| Formula | Symmetry | Case | Functional | Remark | Result |
|---|---|---|---|---|---|
| Al₄NP₂Bi | Pmm2 | on the lattice of Ga4NP2Bi | r2SCAN meta-GGA | - | density of electronic states g(E) within roughly 0.2 eV on either side of the Fermi level 0.261 states/eV per atom |
| Zn₂MgPbSe₂Te₂ | Cm | on the lattice of PbZn2CdSe2Te2 | GGA-PBEsol | - | calculated smallest direct gap 1.501 eV |
| Cu₈Ge | I4/mmm | - | optB88-vdW | doubtful: it includes the strain energy of another functional's geometry | enthalpy of formation 0.03 eV/atom |
| ordered LaCl₁.₅I₁.₅ | P6̄ | - | PET-MAD-S 1.6 (machine-learned potential) | - | frequency of the lowest Γ-point optical mode (negative values denote imaginary frequencies) 65.44 1/cm |
| AlInHg₂Cl₄ | Cm | - | GGA-PBEsol | without LO-TO splitting | maximum zone-center phonon frequency (no LO-TO splitting) 489 1/cm |
| Cd₂PCl₂ | C2/m | - | r2SCAN meta-GGA | - | enthalpy of formation -0.88 eV/atom |
| AgNb₂Ta₃ | P4/mmm | - | SevenNet-l3i5 (machine-learned potential) | doubtful: it relaxed to a cell whose proportions differ from the given one's by over 8% | frequency of the lowest Γ-point optical mode (negative values denote imaginary frequencies) 66.07 1/cm |
| YScGe2O7 | C2 | - | evGW0@r²SCAN | - | calculated VBM–CBM gap 6.81 eV |
| InScK₂I₄Br₂ | P1̄ | - | GGA-PBEsol | - | enthalpy of formation -1.45 eV/atom |
| Ca₈BaAsP₅ | P1 | - | WC | doubtful: it includes the strain energy of another functional's geometry | enthalpy of formation -1.14 eV/atom |
| SnGeSeTe | P4mm | at 4.5 GPa | GGA-PBEsol | - | frequency of the lowest Γ-point optical mode (negative values denote imaginary frequencies) 38.21 1/cm |
| BaCaAg2Sn2 | Imm2 | -2.25% biaxial strain in the (100) plane, other dimensions held | r2SCAN meta-GGA | - | frequency of the lowest Γ-point optical mode (negative values denote imaginary frequencies) 51.81 1/cm |